Simulation summary

HSE06 run on GeO8SiSr4 (Cmmm, orthorhombic) finished: energy of mixing ΔE_mix (reference states: Sr2SiO4 and Sr2GeO4, both in space group I4/mmm) = -1.158 meV atom⁻¹